Task: estimate the r2SCAN result for LiIn (Fd-3m).
Answer: bulk modulus 39 GPa
When it is measured, the bulk modulus is 39 GPa (NaTl type).

Q: What does an optimally tuned hybrid (PBE-based) give for Lu$_2$MoO$_6$ (C2/c)?
A: The tuned share of exact exchange at short range is 29.2 % and the spread of the Wannier function that it's tuned on is 1.16 Å².

Q: What does RPA, on RPBE's structures give for the YZrGa (0 0 1) surface (I4/mmm)?
A: The adsorption energy of CO in the RPA is -1.03 eV.

Task: estimate the r2SCAN result for NaCu$_3$Ru$_4$O$_{12}$ (Im-3).
Answer: density 6.69 g/cm³, energy above competing phases -6 meV/atom, cohesive energy 4.73 eV/atom and states at Fermi level 0.25 per eV per atom

Task: estimate the r2SCAN result for the Sc$_3$TaRu$_4$ (1 0 3) surface (I4/mmm).
Answer: surface energy 2.46 J/m2

Q: What does r2SCAN give for Th$_2$FeB$_{10}$ (Pbam)?
A: The energy of formation is -0.61 eV/atom.

Task: estimate the r2SCAN result for MnIr2 (Cmcm).
Answer: bulk modulus 262 GPa

Q: What does r2SCAN give for the Mn$_2$Ga$_2$Sn (2 0 1) surface (C2/m)?
A: The work function is 4.17 eV.

Task: estimate the r2SCAN+U result for MgGe(BO$_3$)$_2$ (R-3).
Answer: energy of the cheapest swap of two unlike atoms 2.56 eV

Q: What does HSE06 give for perovskite NdMnO$_3$?
A: The density is 6.82 g/cm³ and the energy above competing phases is -57 meV/atom.

Q: What does r2SCAN give for the SrRh$_4$Zn$_8$ (1 1 0) surface (I4/mmm)?
A: The surface energy is 1.36 J/m2.

Q: What does r2SCAN+rVV10 give for PbGeS$_2$ (Pmn2$_1$)?
A: The density is 6.08 g/cm³, the energy above competing phases is 70 meV/atom and the cohesive energy is 3.77 eV/atom.

Task: estimate the HSE06 result for KNdTe4 (P4/nbm).
Answer: density 5.39 g/cm³ and energy above competing phases -14 meV/atom

Q: What does HSE06 with spin-orbit coupling give for Ca$_2$Sb$_2$S$_5$ (P2$_1$/c)?
A: The calculated band gap is 2.09 eV.

Q: What does r2SCAN+rVV10 give for Sc$_3$CuGa$_2$ (P-3m1) (remark: 51% if the elements aren't told apart)?
A: The share of the equilibrium shape on its main form of face is 30 %.

Task: estimate the r2SCAN result for LaMg$_{11}$Cd (C2/m).
Answer: energy of formation -0.10 eV/atom